First-principles data

We ran HSE06 on Li₂TeI₄ (Cmcm, #63) and found that its calculated band gap is 1.59 eV.

When sodium peroxide (Pnma, #62) is calculated with r²SCAN, the calculated band gap is 2.69 eV.

We ran HSE06 on double perovskite Sr₂MgOsO₆ and found that its calculated band gap is 0.15 eV.

We ran r²SCAN on Ce2Ru5B4 (Fmmm) (no spin) and found that its calculated band gap is 0.00 eV.